| crystal | symmetry | case | theory | remark | result |
|---|---|---|---|---|---|
| orthorhombic ordered SiSe1.5S0.5 | I2_12_12_1 | (110) surface | r²SCAN+rVV10 | from the mean of two faces 0.3 eV apart | E_vac − E_VBM (semilocal DFT) 6.22 eV; electron affinity at the semilocal level 4.22 eV |
| trigonal CsBiMgTeO6 | P312 | (10-10) surface | r²SCAN+rVV10 | from the mean of two faces 0.3 eV apart; a learned potential puts a cut that couldn't be used 0.26 J/m² lower | E_vac − E_VBM (semilocal DFT) 4.99 eV; electron affinity at the semilocal level 1.71 eV |
| Hg3Ga2Sn6I14Br2Cl8 | P-1 | (001) surface | r2SCAN | - | E_vac − E_VBM (semilocal DFT) 7.45 eV; electron affinity at the semilocal level 4.94 eV |
| cubic Sb(SO4)F3 | P2_13 | (110) surface | r²SCAN+rVV10 | - | E_vac − E_VBM (semilocal DFT) 10.00 eV; electron affinity at the semilocal level 5.79 eV |
| orthorhombic PbSn3O8 | Cmmm | (100) surface | r²SCAN+rVV10 | - | E_vac − E_VBM (semilocal DFT) 7.98 eV; electron affinity at the semilocal level 7.06 eV |
| NiMnF8 | Imm2 | (100) surface | r²SCAN+rVV10 | a learned potential puts a cut that couldn't be used 0.11 J/m² lower | E_vac − E_VBM (semilocal DFT) 9.96 eV; electron affinity at the semilocal level 9.12 eV |
| monoclinic CrB2O6 | P2_1 | (001) surface | r²SCAN+rVV10 | - | E_vac − E_VBM (semilocal DFT) 9.21 eV; electron affinity at the semilocal level 6.73 eV |
| triclinic Hg2OCl2 | P-1 | (001) surface | r²SCAN+rVV10 | - | E_vac − E_VBM (semilocal DFT) 7.61 eV; electron affinity at the semilocal level 5.83 eV |
| triclinic Sr4Ca2Pb2Mg3NiW4O24 | P-1 | (1-11) surface, against: InP | r2SCAN | about 1.6 eV more on a face of like energy | E_vac − E_VBM (semilocal DFT) 4.67 eV; electron affinity at the semilocal level 2.06 eV |
| orthorhombic CsTbMgTe3 | Cmcm | (010) surface, atoms: as cut, against: Si | r²SCAN+rVV10 | 4f levels left out | E_vac − E_VBM (semilocal DFT) 2.54 eV; electron affinity at the semilocal level 0.56 eV; CBO relative to Si (non-hybrid DFT) 4.01 eV; semilocal valence band offset E_v(Si) − E_v(material) -2.77 eV; lower of the conduction and valence band offsets with silicon at the semilocal level -2.77 eV |
| KBaPtBi | Ama2 | (110) surface | r²SCAN+rVV10 | a learned potential puts a cut that couldn't be used 0.22 J/m² lower; the crystal distorts in a learned potential | E_vac − E_VBM (semilocal DFT) 2.68 eV; electron affinity at the semilocal level 2.24 eV |
| SrCa3N2F2 | P2/c | (010) surface | r2SCAN | - | E_vac − E_VBM (semilocal DFT) 1.79 eV; electron affinity at the semilocal level -0.48 eV |
| Ba2HfSe2S2 | I4/mmm | (001) surface | r²SCAN+rVV10 | - | E_vac − E_VBM (semilocal DFT) 4.84 eV; electron affinity at the semilocal level 3.91 eV |
| In2SeS2 | P-3m1 | (0001) surface | r²SCAN+rVV10 | about 1.7 eV more on a face of like energy | E_vac − E_VBM (semilocal DFT) 5.52 eV; electron affinity at the semilocal level 4.26 eV |
| monoclinic NaAs4S6Br | C2/m | (011) surface | r²SCAN+rVV10 | a learned potential puts a cut that couldn't be used 0.10 J/m² lower | E_vac − E_VBM (semilocal DFT) 6.20 eV; electron affinity at the semilocal level 4.60 eV |
| monoclinic Cs3Li2GeAsP2 | C2/m | (001) surface | r²SCAN+rVV10 | - | E_vac − E_VBM (semilocal DFT) 1.53 eV; electron affinity at the semilocal level 0.24 eV |
| monoclinic Nb2Mo2O11 | C2/m | (001) surface | r²SCAN+rVV10 | - | E_vac − E_VBM (semilocal DFT) 8.63 eV; electron affinity at the semilocal level 6.50 eV |
| B8 magnesium telluride | - | (11-20) surface | r²SCAN+rVV10 | - | E_vac − E_VBM (semilocal DFT) 5.44 eV; electron affinity at the semilocal level 4.05 eV |
| monoclinic CaAlGeN3 | Cc | (010) surface | r²SCAN+rVV10 | - | E_vac − E_VBM (semilocal DFT) 5.27 eV; electron affinity at the semilocal level 1.43 eV |
| triclinic Mn3PdO8·4H2O | P-1 | (001) surface | r²SCAN+rVV10 | - | E_vac − E_VBM (semilocal DFT) 7.88 eV; electron affinity at the semilocal level 6.30 eV |
| monoclinic BaZnSi3P4 | P2_1/m | (10-1) surface | r²SCAN+rVV10 | - | E_vac − E_VBM (semilocal DFT) 4.33 eV; electron affinity at the semilocal level 3.50 eV |
| monoclinic ordered CsGe0.5Si0.5 | C2/c | (100) surface | r²SCAN+rVV10 | - | E_vac − E_VBM (semilocal DFT) 2.23 eV; electron affinity at the semilocal level 0.49 eV |
| cubic KBaSb | F-43m | (110) surface | r²SCAN+rVV10 | a learned potential puts a cut that couldn't be used 0.05 J/m² lower | E_vac − E_VBM (semilocal DFT) 3.44 eV; electron affinity at the semilocal level 1.90 eV |
| tetragonal Ge9Se16F4 | I-4 | (001) surface | r²SCAN+rVV10 | - | E_vac − E_VBM (semilocal DFT) 7.43 eV; electron affinity at the semilocal level 5.46 eV |
| orthorhombic LiMgGaO3 | Cmc2_1 | (010) surface, atoms: as cut | r²SCAN+rVV10 | - | E_vac − E_VBM (semilocal DFT) 5.79 eV; electron affinity at the semilocal level 2.35 eV |
| monoclinic rubidium perchlorate (RbClO4) | P2_1/m | (001) surface | r²SCAN+rVV10 | about 0.4 eV more on a face of like energy | E_vac − E_VBM (semilocal DFT) 7.42 eV; electron affinity at the semilocal level 0.81 eV |
| Cs4TaAsS3 | P-1 | (101) surface | r²SCAN+rVV10 | a learned potential puts a cut that couldn't be used 0.07 J/m² lower | E_vac − E_VBM (semilocal DFT) 3.02 eV; electron affinity at the semilocal level 0.80 eV |
| cubic Cs6SiTeF8 | Fm-3m | (110) surface | r²SCAN+rVV10 | the crystal distorts in a learned potential | E_vac − E_VBM (semilocal DFT) 2.07 eV; electron affinity at the semilocal level -1.00 eV |
| orthorhombic Rb2Ag2TeS | Pmma | (110) surface, atoms: as cut | r²SCAN+rVV10 | - | E_vac − E_VBM (semilocal DFT) 3.95 eV; electron affinity at the semilocal level 2.78 eV |
| orthorhombic lanthanum lutetium oxide (LaLuO3) | Pnma | (100) surface | r2SCAN | - | E_vac − E_VBM (semilocal DFT) 5.57 eV; electron affinity at the semilocal level 0.92 eV |
| RbCuZnTe2 | I-4m2 | (001) surface | r²SCAN+rVV10 | the crystal distorts in a learned potential | E_vac − E_VBM (semilocal DFT) 1.76 eV; electron affinity at the semilocal level 0.48 eV |
| monoclinic BiMoO4Cl | C2/m | (001) surface | r²SCAN+rVV10 | - | E_vac − E_VBM (semilocal DFT) 8.21 eV; electron affinity at the semilocal level 6.72 eV |